{"compound": "*MoCl5 → *MoCl4 + *Cl on Mo(110) predosed with hydrogen to 10.7 atoms nm⁻²", "system": "1.12 nm² cell", "method": "harmonic transition-state theory on r²SCAN+rVV10//rev-vdW-DF2", "remark": "the same calculation in rev-vdW-DF2 missed its lab check on clean surfaces' barriers; the saddle has no imaginary mode on a rigid slab; the layer rearranges into a higher form than its reference, and a lower one may exist; may be too fast, as any rise to the separated fragments isn't counted", "log10 of the reaction probability per collision from the gas (300 °C, if the layer doesn't block it)": 0.0}
{"compound": "reaction N2H4* → 2 NH2* on Ru(0001) precovered with 0.6 cymene per nm²", "system": "1.59 nm² cell, cymene: p-cymene", "method": "harmonic transition-state theory on optB88-vdW//rev-vdW-DF2", "remark": "the same calculation in rev-vdW-DF2 missed its lab check on clean surfaces' barriers; any barrier to entering the layer is left out", "log10 of the reaction probability per collision from the gas (300 °C, if the layer doesn't block it)": 0.0}